Relaxed structures from a DFT study of these cases:
- tricarbonyl(trimethylenemethane)ruthenium adsorbed on a full inhibitor layer of 2,2,6,6-tetramethyl-3,5-heptanedione (enol) (bound by Hthd → C11H19O2* + ½ H2; 1.7 per nm²) on bare TiN(100)
- the reaction Ru(tmm)(CO)3 → Ru(tmm)(CO)2* + CO* (Ru(tmm)(CO)3 = tricarbonyl(trimethylenemethane)ruthenium) at a full inhibitor layer of 2,2,6,6-tetramethyl-3,5-heptanedione (enol) (bound by Hthd → C11H19O2* + ½ H2; 1.7 per nm²) on bare TiN(100)
- the reaction [C11H19O2]* + Ru(tmm)(CO)3 → [C11H19O2]Ru(tmm)(CO)2* + CO (Ru(tmm)(CO)3 = tricarbonyl(trimethylenemethane)ruthenium) at a full inhibitor layer of 2,2,6,6-tetramethyl-3,5-heptanedione (enol) (bound by Hthd → C11H19O2* + ½ H2; 1.7 per nm²) on bare TiN(100)
- tricarbonyl(trimethylenemethane)ruthenium adsorbed on a full inhibitor layer of 2,2,6,6-tetramethyl-3,5-heptanedione (enol) (bound by Hthd → C11H19O2* + ½ H2; 1.7 per nm²), less one molecule per cell, on bare TiN(100)
- the reaction [C11H19O2]* + Ru(tmm)(CO)3 → [C11H19O2]Ru(tmm)(CO)2* + CO (Ru(tmm)(CO)3 = tricarbonyl(trimethylenemethane)ruthenium) at a full inhibitor layer of 2,2,6,6-tetramethyl-3,5-heptanedione (enol) (bound by Hthd → C11H19O2* + ½ H2; 1.7 per nm²), less one molecule per cell, on bare TiN(100)

They can include metastable forms and reference structures, such as a clean host or a free molecule. Learned potentials proposed many of the starting structures, and made any amorphous part.

A slab (C29H44N80O7RuTi80), relaxed in r2SCAN+rVV10 with the first 80 atoms held:
241
Lattice="13.3585 0 0 0 13.3585 0 0 0 25" pbc="T T F"
N 0 0 6
N 6.679 0 6
Ti 4.676 0.668 6
Ti 11.355 0.668 6
N 2.672 1.336 6
N 9.351 1.336 6
Ti 0.668 2.004 6
Ti 7.347 2.004 6
N 5.343 2.672 6
N 12.023 2.672 6
Ti 3.34 3.34 6
Ti 10.019 3.34 6
N 1.336 4.008 6
N 8.015 4.008 6
Ti 6.011 4.676 6
Ti 12.691 4.676 6
N 4.008 5.343 6
N 10.687 5.343 6
Ti 2.004 6.011 6
Ti 8.683 6.011 6
N 0 6.679 6
N 6.679 6.679 6
Ti 4.676 7.347 6
Ti 11.355 7.347 6
N 2.672 8.015 6
N 9.351 8.015 6
Ti 0.668 8.683 6
Ti 7.347 8.683 6
N 5.343 9.351 6
N 12.023 9.351 6
Ti 3.34 10.019 6
Ti 10.019 10.019 6
N 1.336 10.687 6
N 8.015 10.687 6
Ti 6.011 11.355 6
Ti 12.691 11.355 6
N 4.008 12.023 6
N 10.687 12.023 6
Ti 2.004 12.691 6
Ti 8.683 12.691 6
Ti 0 0 8.112
Ti 6.679 0 8.112
N 4.676 0.668 8.112
N 11.355 0.668 8.112
Ti 2.672 1.336 8.112
Ti 9.351 1.336 8.112
N 0.668 2.004 8.112
N 7.347 2.004 8.112
Ti 5.343 2.672 8.112
Ti 12.023 2.672 8.112
N 3.34 3.34 8.112
N 10.019 3.34 8.112
Ti 1.336 4.008 8.112
Ti 8.015 4.008 8.112
N 6.011 4.676 8.112
N 12.691 4.676 8.112
Ti 4.008 5.343 8.112
Ti 10.687 5.343 8.112
N 2.004 6.011 8.112
N 8.683 6.011 8.112
Ti 0 6.679 8.112
Ti 6.679 6.679 8.112
N 4.676 7.347 8.112
N 11.355 7.347 8.112
Ti 2.672 8.015 8.112
Ti 9.351 8.015 8.112
N 0.668 8.683 8.112
N 7.347 8.683 8.112
Ti 5.343 9.351 8.112
Ti 12.023 9.351 8.112
N 3.34 10.019 8.112
N 10.019 10.019 8.112
Ti 1.336 10.687 8.112
Ti 8.015 10.687 8.112
N 6.011 11.355 8.112
N 12.691 11.355 8.112
Ti 4.008 12.023 8.112
Ti 10.687 12.023 8.112
N 2.004 12.691 8.112
N 8.683 12.691 8.112
N 6.681 0 10.233
Ti 4.674 0.657 10.236
Ti 11.384 0.679 10.224
N 2.666 1.338 10.245
N 9.354 1.331 10.239
Ti 0.641 1.991 10.231
Ti 7.337 2.011 10.221
N 5.339 2.668 10.241
Ti 3.345 3.338 10.23
Ti 10.04 3.33 10.209
N 1.335 4.003 10.242
N 8.021 4.007 10.233
Ti 6.01 4.671 10.216
Ti 12.691 4.677 10.235
N 4.001 5.344 10.236
N 10.689 5.348 10.24
Ti 1.984 6.021 10.213
Ti 8.681 6.012 10.222
N 6.682 6.682 10.238
Ti 4.68 7.34 10.22
Ti 11.382 7.361 10.228
N 2.668 8.019 10.239
N 9.357 8.013 10.242
Ti 0.641 8.672 10.227
Ti 7.35 8.7 10.229
N 5.342 9.35 10.237
Ti 3.339 10.03 10.227
Ti 10.034 10.007 10.224
N 1.332 10.685 10.245
N 8.022 10.686 10.235
Ti 6.012 11.355 10.228
Ti 12.691 11.355 10.247
N 4.001 12.024 10.241
N 10.69 12.025 10.244
Ti 1.987 12.703 10.226
Ti 8.681 12.677 10.228
N 12.024 2.677 10.263
N -0.001 6.675 10.263
N 12.024 9.356 10.27
N -0.001 13.354 10.271
Ti 6.678 0.005 12.225
Ti 2.681 1.336 12.234
Ti 9.343 1.337 12.219
Ti 1.334 4.008 12.232
Ti 8.007 4.013 12.22
Ti 4.015 5.338 12.225
Ti 10.686 5.344 12.227
Ti 6.68 6.68 12.231
Ti 2.682 8.015 12.222
Ti 9.343 8.014 12.229
Ti 5.346 9.345 12.227
Ti 1.327 10.691 12.235
Ti 10.694 12.018 12.232
N 11.33 0.659 12.321
N 0.685 2.02 12.335
Ti 5.349 2.675 12.252
N 9.995 3.35 12.323
N 12.69 4.677 12.341
N 2.029 6.004 12.332
N 11.336 7.331 12.329
N 0.69 8.694 12.324
N 10.008 10.022 12.349
Ti 8.016 10.688 12.265
Ti 4.007 12.009 12.264
Ti 13.354 0.02 12.438
N 4.678 0.669 12.394
N 7.353 2.003 12.371
Ti 12.017 2.675 12.414
N 3.34 3.341 12.393
N 6.013 4.677 12.386
N 8.682 6.01 12.389
Ti 0.004 6.681 12.413
N 4.677 7.346 12.388
N 7.345 8.675 12.39
Ti 12.022 9.333 12.437
N 3.337 10.007 12.372
N 6.01 11.353 12.365
N 12.689 11.355 12.36
N 2.013 12.687 12.356
N 8.686 12.703 12.362
O 13.334 0.155 14.417
O 11.902 2.626 14.37
O 0.099 6.753 14.371
O 11.999 9.198 14.41
H 9.287 2.975 14.644
O 7.971 11.015 14.608
H 1.581 4.815 14.713
O 4.046 11.8 14.697
H 11.048 4.828 14.921
H 2.826 6.927 14.867
H 10.57 11.118 14.894
H 1.463 11.646 14.935
O 5.855 2.307 15.042
H 2.51 0.602 15.231
H 9.4 8.882 15.175
C 7.462 11.853 15.219
C 4.86 12.208 15.405
C 6.119 1.272 15.466
C 11.721 2.346 15.595
C 0.25 7.028 15.599
C 13.284 0.401 15.659
C 9.31 2.754 15.715
C 12.01 8.945 15.653
C 1.414 4.805 15.793
H 9.146 1.681 15.851
H 0.492 4.254 15.992
C 10.88 4.679 15.991
C 2.674 6.954 15.95
C 10.797 11.12 15.961
C 1.24 11.639 16.003
H 11.705 11.704 16.115
H 8.488 3.293 16.196
C 9.645 8.904 16.24
H 0.373 10.997 16.167
C 2.246 0.572 16.292
C 12.414 1.33 16.257
C 10.659 3.196 16.307
H 2.246 4.271 16.258
H 10.008 5.265 16.293
C 1.357 6.244 16.319
H 2.666 7.997 16.276
C 12.859 8.008 16.263
Ru 6.342 12.925 16.329
H 3.522 6.446 16.418
H 11.752 5.079 16.513
C 10.949 9.688 16.478
H 2.09 11.194 16.527
H 9.981 11.626 16.484
C 0.993 13.062 16.509
H 2.067 1.595 16.633
H 9.743 7.878 16.599
H 3.095 0.166 16.844
H 8.81 9.378 16.764
H 12.328 1.293 17.331
H 12.917 8.029 17.338
C 10.634 3.002 17.821
C 1.201 6.226 17.839
C 7.828 0.223 17.925
H 8.77 13.049 17.877
H 7.889 1.298 18.034
C 11.246 9.721 17.977
H 7.486 10.931 18.026
C 0.671 13.019 18.002
H 10.405 1.971 18.096
H 0.24 5.797 18.136
C 6.576 11.518 18.059
H 12.218 10.175 18.182
H 13.072 12.527 18.191
C 5.438 0.269 18.273
H 11.589 3.276 18.276
H 9.862 3.642 18.257
H 1.992 5.614 18.278
H 1.28 7.226 18.269
H 5.667 10.979 18.297
H 0.64 0.657 18.445
H 5.445 1.345 18.397
H 11.23 8.724 18.42
C 6.666 12.906 18.396
H 10.483 10.318 18.485
H 1.446 12.451 18.523
H 4.514 13.122 18.522

A slab (C29H44N80O7RuTi80), relaxed in r2SCAN+rVV10 with the first 80 atoms held:
241
Lattice="13.3585 0 0 0 13.3585 0 0 0 25" pbc="T T F"
N 0 0 6
N 6.679 0 6
Ti 4.676 0.668 6
Ti 11.355 0.668 6
N 2.672 1.336 6
N 9.351 1.336 6
Ti 0.668 2.004 6
Ti 7.347 2.004 6
N 5.343 2.672 6
N 12.023 2.672 6
Ti 3.34 3.34 6
Ti 10.019 3.34 6
N 1.336 4.008 6
N 8.015 4.008 6
Ti 6.011 4.676 6
Ti 12.691 4.676 6
N 4.008 5.343 6
N 10.687 5.343 6
Ti 2.004 6.011 6
Ti 8.683 6.011 6
N 0 6.679 6
N 6.679 6.679 6
Ti 4.676 7.347 6
Ti 11.355 7.347 6
N 2.672 8.015 6
N 9.351 8.015 6
Ti 0.668 8.683 6
Ti 7.347 8.683 6
N 5.343 9.351 6
N 12.023 9.351 6
Ti 3.34 10.019 6
Ti 10.019 10.019 6
N 1.336 10.687 6
N 8.015 10.687 6
Ti 6.011 11.355 6
Ti 12.691 11.355 6
N 4.008 12.023 6
N 10.687 12.023 6
Ti 2.004 12.691 6
Ti 8.683 12.691 6
Ti 0 0 8.112
Ti 6.679 0 8.112
N 4.676 0.668 8.112
N 11.355 0.668 8.112
Ti 2.672 1.336 8.112
Ti 9.351 1.336 8.112
N 0.668 2.004 8.112
N 7.347 2.004 8.112
Ti 5.343 2.672 8.112
Ti 12.023 2.672 8.112
N 3.34 3.34 8.112
N 10.019 3.34 8.112
Ti 1.336 4.008 8.112
Ti 8.015 4.008 8.112
N 6.011 4.676 8.112
N 12.691 4.676 8.112
Ti 4.008 5.343 8.112
Ti 10.687 5.343 8.112
N 2.004 6.011 8.112
N 8.683 6.011 8.112
Ti 0 6.679 8.112
Ti 6.679 6.679 8.112
N 4.676 7.347 8.112
N 11.355 7.347 8.112
Ti 2.672 8.015 8.112
Ti 9.351 8.015 8.112
N 0.668 8.683 8.112
N 7.347 8.683 8.112
Ti 5.343 9.351 8.112
Ti 12.023 9.351 8.112
N 3.34 10.019 8.112
N 10.019 10.019 8.112
Ti 1.336 10.687 8.112
Ti 8.015 10.687 8.112
N 6.011 11.355 8.112
N 12.691 11.355 8.112
Ti 4.008 12.023 8.112
Ti 10.687 12.023 8.112
N 2.004 12.691 8.112
N 8.683 12.691 8.112
Ti 4.677 0.661 10.218
Ti 11.384 0.68 10.224
N 2.669 1.344 10.234
N 9.358 1.333 10.238
Ti 0.641 1.995 10.227
Ti 7.342 2 10.212
N 5.344 2.679 10.238
Ti 10.048 3.322 10.212
Ti 3.344 3.356 10.227
N 1.338 4.008 10.244
N 8.019 4.004 10.242
Ti 6.01 4.71 10.23
Ti 12.704 4.679 10.24
N 4.002 5.349 10.236
N 10.688 5.342 10.241
Ti 2 6.025 10.232
Ti 8.659 6.025 10.221
Ti 4.703 7.335 10.244
Ti 11.364 7.358 10.229
N 2.67 8.019 10.248
Ti 0.627 8.67 10.227
Ti 7.326 8.656 10.241
N 5.34 9.35 10.247
Ti 3.341 10.018 10.226
Ti 10.028 9.981 10.224
N 1.33 10.682 10.239
N 8.018 10.679 10.24
Ti 6.01 11.351 10.216
Ti 12.687 11.358 10.234
N 3.999 12.024 10.231
N 10.685 12.019 10.241
Ti 1.983 12.702 10.207
Ti 8.687 12.694 10.218
N 6.681 13.355 10.233
N 12.029 2.677 10.265
N 6.681 6.68 10.283
N 13.357 6.676 10.271
N 9.348 8.008 10.255
N 12.017 9.355 10.268
N -0.001 13.355 10.264
Ti 6.68 0.001 12.225
Ti 2.683 1.343 12.219
Ti 9.346 1.331 12.224
Ti 5.342 2.661 12.226
Ti 1.333 4.016 12.236
Ti 8.01 3.987 12.219
Ti 10.7 5.324 12.225
Ti 2.662 8.017 12.231
Ti 1.328 10.69 12.225
Ti 8.013 10.694 12.224
Ti 4.008 12.032 12.218
Ti 10.689 12.022 12.227
N 11.339 0.648 12.329
N 0.694 2.018 12.318
N 10.006 3.332 12.341
N 6.026 4.65 12.349
Ti 4.02 5.329 12.285
N 8.721 5.938 12.271
N 2.009 6.014 12.348
N 11.335 7.332 12.315
N 4.649 7.37 12.348
Ti 9.359 8 12.342
N 0.679 8.704 12.334
N 7.323 8.745 12.322
Ti 5.316 9.38 12.276
N 9.99 10.027 12.331
N 12.688 11.361 12.348
N 2.026 12.688 12.315
Ti 0.014 0.005 12.417
N 4.678 0.667 12.381
N 7.348 1.997 12.389
Ti 12.027 2.649 12.425
N 3.343 3.331 12.365
N 12.696 4.677 12.358
Ti 13.348 6.702 12.44
Ti 12.003 9.358 12.433
N 3.324 10.03 12.372
N 6.008 11.371 12.363
N 8.682 12.692 12.383
Ti 6.73 6.689 12.561
C 7.876 7.188 14.29
O 0.191 0.132 14.382
O 11.992 2.529 14.375
O 13.319 6.889 14.411
O 9.026 7.607 14.425
O 11.856 9.368 14.386
O 4.168 5.276 14.527
H 2.071 11.873 14.647
H 2.998 0.785 14.665
C 5.097 5.94 14.825
O 5.24 9.559 14.765
H 9.648 10.525 14.767
H 10.374 4.504 14.917
H 1.534 5.074 14.889
H 2.564 7.395 15.055
C 5.694 8.588 15.224
H 9.438 2.342 15.32
H 11.847 11.795 15.275
C 0.451 0.539 15.556
C 12.106 2.363 15.628
H 11.903 5.015 15.632
C 13.354 7.186 15.643
C 11.795 9.148 15.635
Ru 6.406 6.922 15.701
C 1.985 11.889 15.735
C 2.869 0.862 15.751
C 9.575 10.315 15.837
C 10.939 4.557 15.854
H 2.695 1.908 16.01
C 1.378 5.099 15.969
H 8.983 9.409 15.958
H 1.193 11.196 16.024
C 2.355 7.407 16.13
H 3.81 0.535 16.202
C 13.046 1.51 16.22
H 0.544 4.44 16.218
H 2.926 11.528 16.156
C 1.711 13.317 16.218
H 8.372 4.966 16.317
C 12.517 8.129 16.265
H 9.056 11.145 16.325
C 11.686 11.524 16.321
C 9.776 2.38 16.361
H 2.278 4.703 16.445
C 1.126 6.532 16.446
H 2.188 8.441 16.44
C 10.977 10.17 16.446
C 11.103 3.157 16.465
H 10.406 5.218 16.538
H 3.242 7.026 16.64
H 9.895 1.356 16.725
H 6.717 4.256 16.694
C 7.361 5.128 16.659
H 12.659 11.505 16.816
H 11.088 12.306 16.794
H 9.002 2.869 16.956
H 8.911 7.266 16.978
H 13.2 1.615 17.281
C 7.894 7.382 17.332
H 12.515 8.13 17.342
C 7.097 6.218 17.548
C 1.657 13.341 17.747
C 5.717 6.461 17.819
C 11.494 3.274 17.938
H 5.038 5.617 17.875
H 7.676 8.278 17.902
C 10.845 9.81 17.925
C 0.894 6.527 17.956
H 1.635 1 18.141
H 12.467 3.755 18.06
H 10.393 8.826 18.064
H 0.783 12.805 18.125
H 2.55 12.855 18.147
H 13.311 6.035 18.214
H 11.529 2.298 18.425
H 1.705 5.981 18.443
H 5.439 7.343 18.383
H 0.882 7.535 18.374
H 11.81 9.825 18.436
H 10.203 10.546 18.416
H 10.75 3.878 18.462

A slab (C29H44N80O7RuTi80), relaxed in r2SCAN+rVV10 with the first 80 atoms held:
241
Lattice="13.3585 0 0 0 13.3585 0 0 0 25" pbc="T T F"
N 0 0 6
N 6.679 0 6
Ti 4.676 0.668 6
Ti 11.355 0.668 6
N 2.672 1.336 6
N 9.351 1.336 6
Ti 0.668 2.004 6
Ti 7.347 2.004 6
N 5.343 2.672 6
N 12.023 2.672 6
Ti 3.34 3.34 6
Ti 10.019 3.34 6
N 1.336 4.008 6
N 8.015 4.008 6
Ti 6.011 4.676 6
Ti 12.691 4.676 6
N 4.008 5.343 6
N 10.687 5.343 6
Ti 2.004 6.011 6
Ti 8.683 6.011 6
N 0 6.679 6
N 6.679 6.679 6
Ti 4.676 7.347 6
Ti 11.355 7.347 6
N 2.672 8.015 6
N 9.351 8.015 6
Ti 0.668 8.683 6
Ti 7.347 8.683 6
N 5.343 9.351 6
N 12.023 9.351 6
Ti 3.34 10.019 6
Ti 10.019 10.019 6
N 1.336 10.687 6
N 8.015 10.687 6
Ti 6.011 11.355 6
Ti 12.691 11.355 6
N 4.008 12.023 6
N 10.687 12.023 6
Ti 2.004 12.691 6
Ti 8.683 12.691 6
Ti 0 0 8.112
Ti 6.679 0 8.112
N 4.676 0.668 8.112
N 11.355 0.668 8.112
Ti 2.672 1.336 8.112
Ti 9.351 1.336 8.112
N 0.668 2.004 8.112
N 7.347 2.004 8.112
Ti 5.343 2.672 8.112
Ti 12.023 2.672 8.112
N 3.34 3.34 8.112
N 10.019 3.34 8.112
Ti 1.336 4.008 8.112
Ti 8.015 4.008 8.112
N 6.011 4.676 8.112
N 12.691 4.676 8.112
Ti 4.008 5.343 8.112
Ti 10.687 5.343 8.112
N 2.004 6.011 8.112
N 8.683 6.011 8.112
Ti 0 6.679 8.112
Ti 6.679 6.679 8.112
N 4.676 7.347 8.112
N 11.355 7.347 8.112
Ti 2.672 8.015 8.112
Ti 9.351 8.015 8.112
N 0.668 8.683 8.112
N 7.347 8.683 8.112
Ti 5.343 9.351 8.112
Ti 12.023 9.351 8.112
N 3.34 10.019 8.112
N 10.019 10.019 8.112
Ti 1.336 10.687 8.112
Ti 8.015 10.687 8.112
N 6.011 11.355 8.112
N 12.691 11.355 8.112
Ti 4.008 12.023 8.112
Ti 10.687 12.023 8.112
N 2.004 12.691 8.112
N 8.683 12.691 8.112
Ti 4.676 0.66 10.216
Ti 11.382 0.678 10.229
N 2.668 1.344 10.233
N 9.358 1.333 10.239
Ti 0.64 1.995 10.23
Ti 7.343 2 10.213
N 5.344 2.678 10.238
Ti 10.05 3.322 10.214
Ti 3.344 3.356 10.227
N 1.338 4.008 10.245
N 8.02 4.004 10.243
Ti 6.011 4.71 10.228
Ti 12.704 4.68 10.243
N 4.002 5.348 10.234
N 10.687 5.341 10.243
Ti 1.999 6.025 10.233
Ti 8.658 6.025 10.226
Ti 4.705 7.333 10.245
Ti 11.363 7.354 10.23
N 2.671 8.018 10.247
Ti 0.629 8.668 10.223
Ti 7.326 8.654 10.239
N 5.34 9.35 10.248
Ti 3.342 10.018 10.224
Ti 10.026 9.983 10.224
N 1.33 10.683 10.237
N 8.017 10.679 10.238
Ti 6.009 11.353 10.215
Ti 12.684 11.361 10.232
N 3.999 12.023 10.23
N 10.685 12.019 10.243
Ti 1.984 12.703 10.207
Ti 8.691 12.694 10.219
N 6.682 13.356 10.233
N 12.029 2.676 10.267
N 6.682 6.68 10.285
N 13.356 6.676 10.274
N 9.347 8.008 10.255
N 12.017 9.355 10.258
N 0 13.356 10.265
Ti 6.68 0.002 12.225
Ti 2.683 1.343 12.219
Ti 9.346 1.33 12.226
Ti 5.342 2.66 12.224
Ti 1.333 4.018 12.238
Ti 8.01 3.986 12.221
Ti 10.7 5.326 12.229
Ti 2.662 8.018 12.23
Ti 1.331 10.69 12.22
Ti 8.01 10.695 12.219
Ti 4.009 12.03 12.216
Ti 10.689 12.017 12.241
N 11.34 0.647 12.332
N 0.693 2.017 12.325
N 10.007 3.331 12.343
N 6.027 4.646 12.342
Ti 4.021 5.329 12.283
N 8.721 5.939 12.286
N 11.335 7.333 12.316
N 4.649 7.373 12.345
Ti 9.358 8.009 12.343
N 0.683 8.703 12.326
N 7.32 8.746 12.316
Ti 5.316 9.377 12.275
N 9.988 10.025 12.332
N 12.694 11.362 12.335
N 2.026 12.687 12.315
Ti 0.014 0.001 12.415
N 4.678 0.667 12.377
N 7.348 1.996 12.391
Ti 12.027 2.645 12.43
N 3.342 3.33 12.362
N 12.696 4.679 12.363
N 2.009 6.015 12.351
Ti 12.009 9.357 12.399
N 3.325 10.03 12.373
N 6.007 11.37 12.364
N 8.679 12.691 12.382
Ti 13.348 6.705 12.453
Ti 6.732 6.689 12.577
C 7.878 7.225 14.301
O 11.922 9.396 14.343
O 0.177 0.106 14.393
O 11.985 2.525 14.387
O 13.318 6.922 14.429
O 9.01 7.695 14.434
H 2.993 0.723 14.549
O 4.164 5.261 14.505
H 10.065 11.094 14.689
H 2.056 11.849 14.66
C 5.103 5.93 14.768
O 5.265 9.532 14.809
H 10.37 4.458 14.918
H 1.572 5.128 14.874
H 11.596 11.981 14.958
H 2.635 7.427 15.068
C 5.714 8.558 15.267
C 10.742 11.501 15.447
H 9.452 2.293 15.477
C 0.467 0.54 15.552
C 2.886 0.886 15.627
C 12.129 2.374 15.638
H 11.882 5.053 15.605
C 0.066 7.272 15.648
C 11.973 9.312 15.602
Ru 6.417 6.866 15.682
C 2.026 11.909 15.75
H 2.698 1.945 15.814
C 10.939 4.562 15.847
C 1.385 5.141 15.949
H 10.202 12.264 16.012
H 3.845 0.61 16.076
C 2.431 7.415 16.144
H 1.262 11.217 16.108
H 2.992 11.576 16.136
C 13.074 1.516 16.219
H 0.519 4.511 16.159
H 8.337 4.836 16.176
H 9.345 9.253 16.243
C 1.758 13.354 16.186
C 12.698 8.308 16.258
H 2.254 4.703 16.444
C 1.175 6.575 16.443
C 11.199 10.384 16.393
C 9.842 2.388 16.495
C 11.159 3.187 16.497
H 6.665 4.128 16.469
C 7.323 4.989 16.514
H 10.382 5.216 16.52
H 2.299 8.445 16.483
H 3.307 6.991 16.637
H 9.999 1.386 16.902
H 8.904 7.06 17.027
C 9.965 9.715 17.012
H 9.092 2.894 17.106
H 12.909 11.526 17.098
H 13.259 1.643 17.273
H 12.776 8.388 17.33
C 7.883 7.17 17.368
C 7.061 6.01 17.481
H 9.37 10.464 17.543
C 12.046 11.004 17.508
C 1.78 0.093 17.713
H 4.987 5.425 17.728
C 5.682 6.257 17.749
H 10.257 8.942 17.725
C 11.624 3.363 17.943
H 12.604 3.842 17.998
C 0.934 6.556 17.954
H 7.673 8.026 17.998
H 1.775 1.13 18.054
H 11.444 11.737 18.052
H 2.694 12.988 18.089
H 13.322 6.117 18.198
H 12.396 10.262 18.227
H 0.931 12.936 18.165
H 1.709 5.955 18.435
H 5.41 7.098 18.375
H 0.981 7.554 18.392
H 11.678 2.408 18.469
H 10.91 3.993 18.477
